First-principles data

Calculations on GaI$_4$LiNa$_2$ (No. 139) with HSE03 (remark: doubtful: it includes the strain energy of another functional's geometry) yield a ΔH$_{mix}$ relative to Na$_3$GaI$_4$ (I4/mmm) and Li$_3$GaI$_4$ (I4/mmm) of 2.982 meV/atom.